DFT results

With PBEsol ΔSCF on r2SCAN+rVV10 geometries, we obtain for a surface Zr atom (bonded to 6 O, and to C of the adsorbate; 1.5 Å below the adsorbate-free surface's top heavy atom) beside intact adsorbed HfCp(NMe2)3 on ZrO2(-111) (monoclinic, clean surface) (adsorbate coverage of 0.75 per nm²) (remark: its lab check passed, but had no case like this; less sure for a transition metal in a compound) a ΔEB(Zr 3d5/2) relative to the substrate line of -0.05 eV.
With HSE06 ΔSCF on r2SCAN+rVV10 geometries, we obtain for a Zr atom (in Cl3Zr; bonded to 3 Cl, and to 3 O of the surface) of the adsorbed product of the step O-H* + ZrCl4 → O-ZrCl3* + HCl on hydroxylated α-Al2O3(0001) surface with 15.3 bridging OH groups per nm² (adsorbate coverage of 0.73 per nm²) (remark: not checked against measurements; the product may have lower forms; less sure for a transition metal in a compound) a Zr 3d5/2 BE shift from Zr with 4 bonded Cl neighbors in ZrCl4 vapor of -3.03 eV.